{"compound": "xenon difluoride", "space_group": "#139", "method": "MACE-MPA-0+D3(BJ) (machine-learned potential)", "mean atomic volume [A^3/atom]": 21.7}
{"compound": "antiperovskite AlLu3C", "space_group": "#221", "method": "OFR2", "mean atomic volume [A^3/atom]": 20.6}
{"compound": "CoIr3Ru2", "space_group": "#38", "system": "uniaxial strain ε = +1% along [100]", "method": "PBEsol", "mean atomic volume [A^3/atom]": 13.3}
{"compound": "SnGe3", "space_group": "R3m", "system": "at 1 GPa", "method": "r2SCAN", "mean atomic volume [A^3/atom]": 25.4}